First-principles data

| Crystal | Space group | System | Functional | CBM effective mass [mₑ] |
|---|---|---|---|---|
| orthorhombic AgCdVO4 | Pnma | -3.6% [001] uniaxial strain | LAK | 0.97 |
| Hf3ZrO8 | P-42m | -1% uniaxial strain along [001] | DFT (PBEsol) | 0.81 |